First-principles data

BaCu2O4 (space group C2/m), temperature: 300; Boltzmann equation in the hybrid HSE06; mean phonon thermal conductivity at 300 K from Boltzmann transport with the HSE06 hybrid functional 9.35 W/mK; phonon thermal conductivity κph in the direction where it is lowest, from the Boltzmann equation with HSE06 at 300 K 1.50 W/mK; ratio of maximum to minimum directional lattice thermal conductivity at 300 K from the Boltzmann transport equation with HSE06 16.34; mode-averaged relative phonon linewidth ⟨Γ/ω⟩ (HSE06 + BTE, 300 K) 2.45 %; wave-like tunneling fraction of κL at 300 K from the Boltzmann transport equation with HSE06 5.47 %
LaZnSi (space group P-6m2); GGA-PBEsol; calculated band gap Eg 0.00 eV
Sc₃ReOs₂Ge₂B (space group Amm2); r2SCAN meta-GGA; bulk modulus B0 182 GPa
La3Zn2N3 (space group I4/mmm); r2SCAN meta-GGA; bandwidth of hyperbolic dispersion 0.00 eV; chroma C* 8; L* 64; a* (redness/greenness) 0.00; CIE 1976 colour parameter b* 8; minimum principal-axis plasma energy ħω_p,min 1.45 eV
ScBe₂B (space group Cmcm); r2SCAN meta-GGA; density ρ 2.83 g/cm³; energy relative to the most stable decomposition products 112 meV atom⁻¹; crystal binding energy relative to isolated atoms 4.81 eV per atom; density of states at the Fermi level 0.34 per eV per atom
YIn₁₁N₁₂ (space group P3m1); r2SCAN+rVV10; V/N 15.5 Å^3/atom
RbPrZnS₃ (space group Pnma), (013) face; r2SCAN+rVV10; specific surface energy 0.55 J/m²
MgHf₂S₄ (space group Fd-3m); r2SCAN meta-GGA; optical transmission window width above the lowest-energy plasmon 1.46 eV; bandwidth of hyperbolic dispersion 0.00 eV; chroma C* 18; L* 33; a* (redness/greenness) -6; CIE 1976 colour parameter b* -17
LaCuZnP₂ (space group P2/m); r2SCAN meta-GGA; magnetic moment per atom 0.00 μ_B/atom
SrNiO₃ (space group C2/c), (11-1) face, nonmagnetic calculation; r2SCAN+rVV10; specific surface energy 1.32 J/m²
LaRu₃IrSb₁₂ (space group R-3); r2SCAN meta-GGA; V/N 24.0 Å^3/atom
MnFeTi₂O₆ (space group R3), wavelength: 193; HSE06 with independent particles; α at 193 nm based on the HSE06 electronic structure 63.46 per μm; ε∞ (HSE06-IPA) 4.98
ScSiTe (space group P4/nmm); r2SCAN+D4; V/N 21.2 Å^3/atom
GeS₂ (space group P4₂/nmc); r2SCAN+rVV10; min ω_opt(Γ) 35 1/cm; maximum phonon frequency ω_max at Γ (with NAC) 434 1/cm; maximum eigenvalue of the total (electronic + ionic) static dielectric tensor 7.8
NbO₂ (space group I4₁/amd), (101) face; r2SCAN meta-GGA; vacuum work function 4.09 eV
Cu₂ZnTiTe₄ (space group P-42m), temperature: 900, bands: hse06, carriers: holes, doping: 19; strained cells' stresses (r2SCAN); longitudinal modulus used as AMSET input 58 GPa